First-principles data

Within HSE06 on r2SCAN+rVV10 geometries, a free-standing (110) slab of tetragonal (P42/nmc) HfO2 with 6 cation layers (hkl in the 3.6 × 3.6 × 5.2 Å cell setting, 1 HF/26 Å² adsorbed on each face) (remark: not checked against measurements; it may have no barrier to the lower form; the bare film was held to its symmetry; only metastable) is found to have a binding energy per adsorbed HF relative to the pristine film (negative for favorable binding) of -2.207 eV.
a free-standing (100) slab of tetragonal (P42/nmc) ZrO2 with 8 cation layers (hkl in the 3.6 × 3.6 × 5.2 Å cell setting, 1 HCl/37 Å² adsorbed on each face) was studied in one-shot HSE06 on r2SCAN+rVV10 orbitals and geometries (remark: not checked against measurements; rough, as the bare film leaves this phase), where its binding energy per adsorbed HCl relative to the pristine film (negative for favorable binding) equals -1.651 eV.